First-principles data

Formula & System & Method & Remark & E_seg relative to the most stable site in bulk Mo (negative if bound) [eV] \\
\hline
interstitial C at an asymmetric Σ33 GB in bcc Mo, 33.6° (2̄ 1̄3 5)/(3̄ 3̄ 2) & MLFF-screened site, rank 16 out of 76 counting from the most stable, areal solute concentration 0.72 atoms/nm² & RPBE & not checked against measurements & -1.64 \\